DFT results

Q: What does B2GP-PLYP-D3(BJ)//ωB97X-D3(BJ) give for the gas-phase dissociation Cu(acac)(CO) → Cu(CO) + acac (acac: acetylacetonato) (remark: not checked against measurements)?
A: The energy required to break the bond at T = 0 K is 4.80 eV.